First-principles data

CH₂C(C)C(C)CH₂* → 2 CH₂CC* on Ru(10-15) by harmonic transition-state theory on rev-vdW-DF2 (remark: this method missed its lab check on barriers) => log10 of the forward rate constant in s⁻¹ (200 °C) 4.3, log10 of the forward rate constant in s⁻¹ (300 °C) 5.9, log10 of the forward rate constant in s⁻¹ (400 °C) 7.0, log10 of the backward rate constant in s⁻¹ (300 °C, per site at unit coverages) 0.7
vacancy-compensated Sc-doped Pca2₁ ZrO₂, Sc on 6.25% of cation sites and vacancies on 1.56% of O sites, biaxially strained (+2%) (111) film, single Zr₃₀Sc₂O₆₃ SQS, coherent polarization reversal, O-crossing path through Pbcm (cation planes traversed) by r2SCAN+rVV10 => volume per cation site (at the transition state) 34.15 Å³, calculated band gap (at the transition state) 3.72 eV
tantalum interstitial in amorphous Ru₅₀Ta₅₀, relaxation started from the biggest holes in the network, averaged over sites by RPBE on r2SCAN geometries (remark: the same calculation in r2SCAN missed its lab check; a learned potential made the glass; single hops understate the barrier to diffusion) => barrier of the easiest single hop 1.20 eV
zinc-blende AlAs (F-43m), O on As's site next to interstitial H, in its lowest form at each charge by DFT (r2SCAN) (remark: not checked against measurements) => relaxation volume (charge 0) -21.5 Å³, slope of the formation energy with tensile biaxial strain in the (001) plane (charge 0, minimum over orientations) 66 meV/%, slope of the formation energy with tensile biaxial strain in the (001) plane (charge 0, maximum over orientations) 188 meV/%, slope of the formation energy with tensile strain under uniaxial stress along [110] (charge 0, minimum over orientations) -26 meV/%, slope of the formation energy with tensile strain under uniaxial stress along [110] (charge 0, maximum over orientations) 108 meV/%
hexagonal silicon carbide (SiC) (P6₃mc), Ti_Si at the C-core 90° Shockley partial in the basal plane, 4H polytype, Burgers vector 1/3⟨1-100⟩, line along ⟨11-20⟩, glide plane (0001), core structure: glide set, with the double-period reconstruction, one defect per 12.3 Å of line by HSE06 on r2SCAN geometries (remark: the same calculation in r2SCAN missed its lab check in Si) => binding energy to the dislocation (positive if they attract, charge 0) 0.75 eV
[NbO(C₆H₅O₂)(OH)₂(H₂O)] = [NbO(C₆H₄O₂)(OH)₂(H₂O)]⁻ + H⁺ in aqueous solution, ligand, in any protonation state: catecholate by PBE0-D3(BJ)/SMD//B3LYP-D4 with 12 explicit outer waters (remark: the same calculation in ωB97M-V/SMD missed its lab check; the method's mean absolute error on like measurements is 2.2 log units) => pKa at 25 °C 1.8
α-quartz SiO2(10-10) with 7.6 vicinal silanols per nm², C atom (in C3H9Si; bonded to 3 H and Si; one of 3 alike) of the adsorbed product of the step O-H* + SiMe3(NMe2) → O-SiMe3* + HNMe2, surface concentration Γ = 0.76 nm⁻² by r2SCAN+rVV10 (remark: the product may have lower forms) => bond length C-H 1.09 Å, bond length C-Si 1.85 Å, height above the adsorbate-free surface's top heavy atom 1.8 Å
amorphous InGaZnO4 of low density (5.24 g/cm³), O atom (bonded to 2 In and 1 Ga; 2.74 Å from the defect) at interstitial H (charge -1; as H on metal; nearest metals Zn at 1.6 Å, In at 2.0 Å, Ga at 2.9 Å, Ga at 3.1 Å and In at 3.3 Å) by LAK on r2SCAN geometries (remark: such values missed their lab check; a learned potential made the glass; usually not the lowest form at this charge) => quadrupole coupling C_Q of ¹⁷O 4.72 MHz